Calculated properties

1. monoclinic HfO2 (P21/c, monoclinic), interstitial F, net spin 1 μB at charge 0 and 0 μB at charge -1, in a metastable form at charge -1: DD-r2SCAN (remark: the host also self-traps holes; from an extrapolated curve; such barriers missed their lab check, and real ones can be far lower) classical barrier to hole trapping by the defect in charge state -1, from configuration-coordinate curves 0.07 eV